DFT results

Au₈TaZr (space group Cmmm, no. 65); HSE06 hybrid DFT; computed band gap: 0.0 eV
HgZn4S3Se2 (space group Imm2), (100) surface, 7.9 Å film; HISS; computed band gap: 2.9 eV
La3Ru2Cu4 (space group C2/m), (010) surface, 4.2 Å film; vdW-DF3-opt2; computed band gap: 0.0 eV
S₃SbSc (space group P2₁/m, no. 11); r2SCAN+D3(BJ); computed band gap: 0.9 eV
Al₃B₂N₅ (space group Imm2, no. 44); WC; computed band gap: 3.0 eV
Y3RhIn2Al3 (space group P-62m), (10-10) surface, 12.3 Å film; r2SCAN meta-GGA; computed band gap: 0.0 eV
AcLaS₄, film with its surfaces parallel to the (010) planes, about 8 Å thick (on the ordered crystal's own axes), with Sc for the outermost Ac; HSE06 hybrid DFT; computed band gap: 2.0 eV
CuHfInPd(110) (space group F4̄3m, no. 216), 6.8 Å film; HSE06 hybrid DFT; computed band gap: 0.0 eV
BaGa₂Si₂Sr₂, film with its surfaces parallel to the (010) planes, about 12 Å thick (on the ordered crystal's own axes), with Na for the outermost Ba; HSE06 hybrid DFT; computed band gap: 0.0 eV
Al2SnSe (space group I-42d); HSE06 hybrid DFT; computed band gap: 1.6 eV
AuIn₂Sc₃ (space group P4/mmm, no. 123); r2SCAN+SOC; computed band gap: 0.0 eV
Al₅Se₈, film with its surfaces parallel to the (001) planes, about 10 Å thick, with S for the outermost Se; TM; computed band gap: 0.0 eV